First-principles data

With DFT (PBEsol), we obtain for Na2AcYTe4 (space group P2/m) a hole effective mass m_h* harmonically averaged over directions of 0.382 m_0, a G_Hill of 16.90 GPa, a Hill-averaged Young's modulus of 42.51 GPa, a highest phonon frequency at q = 0 for the cell used in the calculation of 167.9 cm-1, a Poisson's ratio from the Hill-averaged bulk and shear moduli of 0.258 and a longitudinal wave velocity of the polycrystalline aggregate of 3.083 km/s.
Calculations on scandium tantalate (ScTaO4) (space group I41md, No. 109) with TASK yield a hole effective mass m_h* harmonically averaged over directions of 2.153 m_0.
With HLE16, we obtain for AsPRb2Se6 (space group Imm2, No. 44) a hole effective mass m_h* harmonically averaged over directions of 1.444 m_0.
With r2SCAN+rVV10, we obtain for B4Ga3P7 (space group I-4m2, No. 119) a hole effective mass m_h* harmonically averaged over directions of 0.250 m_0.
Calculations on BaCaO6RaSe (space group F-43m, No. 216) with r2SCAN+D3(BJ) (remark: doubtful) yield a hole effective mass m_h* harmonically averaged over directions of 1.969 m_0.
With DFT (LDA), we obtain for Al4As2PSb (space group I-42m, No. 121) a hole effective mass m_h* harmonically averaged over directions of 0.264 m_0.
Calculations on AgCuMgSe2 (space group P2/c, No. 13) with DFT (LDA) yield a hole effective mass m_h* harmonically averaged over directions of 0.562 m_0.
With DFT (r2SCAN), we obtain for NaCdTeI (space group R3m) (remark: doubtful) a hole effective mass m_h* harmonically averaged over directions of 0.444 m_0.